First-principles data

| Compound | Space group | Case | Functional | Result |
|---|---|---|---|---|
| Ba2YTi3O8 (barium yttrium titanium oxide) | P4/mmm, tetragonal | - | DFT-PBE | density of states within about 0.4 eV of the Fermi level 0.321 states/eV per atom |
| TiV3O8 (titanium vanadium oxide) | C2/m, monoclinic | shear strain of +1.5% between the [100] and [010] directions | DFT-PBEsol | density of states within about 0.4 eV of the Fermi level 0.504 states/eV per atom; spin polarisation near the Fermi level 78.83 %; largest spin moment on one atom 0.769 μB; energy relative to the unstrained cell 0.878 meV/atom; shear stress 1.877 GPa |